DFT results

* CoRu3 (P63/mmc): r²SCAN mean spins by Hirshfeld partitioning (Co) 1.30 μB
* ferroelectric orthorhombic ZrO₂, tungsten replacing zirconium (W(Zr)): r2SCAN with HSE06 band edges (remark: further charges may be stable) zero-phonon line for hole capture in charge state +1 3.24 eV, structural relaxation energy after a defect of charge +1 captures a hole 0.84 eV, avg. phonon energy (h⁺ capture at q = +1) 76 meV, lower limit of the Huang-Rhys parameter for hole capture at q = +1 11.1, classical hole capture barrier (q = +1) 1.72 eV, PL peak position for radiative hole capture by the +1 charge state 2.40 eV
* high-temperature clinoenstatite (MgSiO₃) (No. 15), aluminum replacing silicon (Al(Si)), Δμ at the growth limit of lowest defect ΔHf: r2SCAN with HSE06 band edges defect formation energy at mid-gap 0.60 eV
* monoclinic AuGeP (No. 5): r²SCAN one-dimensional rms displacement of Au atoms at 0 K 0.031 Å, one-dimensional rms displacement of Ge atoms at 0 K 0.039 Å, one-dimensional rms displacement of P atoms at 0 K 0.045 Å
* orthorhombic WCoRuIr (No. 47): r²SCAN Ir quadrupolar coupling constant CQ (absolute value) 148 MHz, highest Ir NQR frequency 83.6 MHz
* RbHgICl2 (Pmmn): r2SCAN+rVV10 electric field gradient Vzz at Hg 42.6 ×10²¹ V/m², asymmetry parameter of the electric field gradient at Hg 0.66
* orthorhombic Ca₂InN (No. 63), mobile holes (h⁺): HSE06 with spin–orbit coupling maximum power factor divided by relaxation time at room temperature 3.1 ×10¹⁰ W/(m K² s)
* tetragonal ZrIrPtIn (No. 119), Ir-193 Mossbauer data: r²SCAN ΔEQ(Ir) -2.22 mm/s, electric field gradient Vzz at Ir -14.4 ×10²¹ V/m², asymmetry parameter of the electric field gradient at Ir 0.00
* orthorhombic SrSeF (No. 71): r²SCAN visible light transmittance of a 10 nm film 75 %
* cubic Nd₃Ir₄Sn₁₃ (No. 223): r²SCAN electric field gradient Vzz at Ir 4.43 ×10²¹ V/m², asymmetry parameter of the electric field gradient at Ir 0.00, Ir quadrupolar coupling constant CQ (absolute value) 87.4 MHz, highest Ir NQR frequency 43.7 MHz
* monoclinic YVO₃ (No. 14): r2SCAN+U electron effective mass m* 4.40 m_e
* monoclinic BaCrTeO₆ (No. 5): r2SCAN with spin–orbit coupling orbital moment per Cr atom for M ∥ [0.36 0.07 1] -0.031 Bohr magnetons, orbital moment per Cr atom for M ∥ [−0.06 1 −0.14] -0.029 Bohr magnetons
* CsAg2IrCl8 (P-1), 193Ir Mössbauer spectrum: r2SCAN+rVV10 ΔEQ(Ir) 1.99 mm/s, electric field gradient Vzz at Ir 12.3 ×10²¹ V/m², asymmetry parameter of the electric field gradient at Ir 0.56
* monoclinic CdSbP (No. 5): r2SCAN+rVV10 one-dimensional rms displacement of Cd atoms at 0 K 0.047 Å, one-dimensional rms displacement of Sb atoms at 0 K 0.039 Å, one-dimensional rms displacement of P atoms at 0 K 0.051 Å
* hexagonal PtZn₂Ga (No. 194): r²SCAN electric field gradient Vzz at Pt -10.3 ×10²¹ V/m², asymmetry parameter of the electric field gradient at Pt 0.00
* trigonal KNaTeO₃·3H₂O (No. 159): r²SCAN 298 K rms displacement ⟨u_c²⟩^(1/2) of tellurium atoms 0.104 Å, u_rms of Te perpendicular to c at 298 K 0.110 Å, 298 K rms displacement ⟨u_c²⟩^(1/2) of oxygen atoms 0.144 Å, u_rms of O perpendicular to c at 298 K 0.138 Å